D022 VPt3 (I4/mmm, #139), substitutional lithium impurity at the platinum site (Li_Pt) (site 2 of 2), 1 in 24 by DFT-PBEsol => substitution energy 0.06 eV
layered LiRhO2, substitutional sodium impurity at the lithium site (Na_Li), 1 in 13 by DFT-PBEsol => substitution energy 0.64 eV
gamma-molybdenum monocarbide (P-6m2, #187), substitutional lithium impurity at the molybdenum site (Li_Mo), 1 in 18 by DFT (LDA) (remark: doubtful: it includes the strain energy of another functional's geometry) => substitution energy 3.91 eV
VRuPtNi (Pmmm, #47), substitutional niobium impurity at the vanadium site (Nb_V), 1 in 8 by vdW-DF2 (remark: doubtful: it includes the strain energy of another functional's geometry) => substitution energy -0.41 eV
indium antimonide-IV (Cmcm, #63), substitutional lithium impurity at the indium site (Li_In) (site 1 of 2), 1 in 12 by DFT-PBEsol => substitution energy -0.37 eV
Mg2Cd3Se2Te3 (Cm, #8), substitutional bromine impurity at the tellurium site (Br_Te) (site 2 of 3), 1 in 9 by DFT-PBEsol => substitution energy 0.32 eV
pentavanadium octasulfide (V5S8) (C2/m, #12), substitutional lanthanum impurity at the vanadium site (La_V) (site 3 of 3), 1 in 10 by MACE-MPA-0 (machine-learned potential) => substitution energy -0.72 eV
Cd4HgSeTe4 (I-4, #82), substitutional arsenic impurity at the tellurium site (As_Te), 1 in 12 by PET-OMAD-S (machine-learned potential) => substitution energy 1.03 eV